Simulation summary

Crystal; Space group; System; Method; Remark; Principal ⁵⁷Fe hyperfine value (smallest in size) [MHz]; Principal ⁵⁷Fe hyperfine value (middle in size) [MHz]; Principal ⁵⁷Fe hyperfine value (largest in size) [MHz]; Core-polarization part of the isotropic ⁵⁷Fe hyperfine coupling [MHz]
β-Ga2O3; C2/m; Fe on Ga's site next to Zn on Ga's site, charge 0, spin 2, on the Ga site with 4 O at a mean 1.84 Å and the Ga site with 6 O at a mean 2.00 Å, about C1 symmetry, nucleus: Fe with 6 O at 1.75 to 2.13 Å, part of the defect and with the most spin; HSE; "transition-metal guests' couplings missed their lab check; the orbital term is left out, and may be large"; -12.8; -17.1; -26.1; -31.0
BN; F-43m; Fe incorporated on the B sublattice, charge 0, spin 5/2, about Td symmetry, nucleus: Fe with 4 N at 1.81 Å, part of the defect and with the most spin; HSE; "transition-metal guests' couplings missed their lab check; the orbital term is left out, and may be large"; -12.7; -12.7; -12.7; -24.6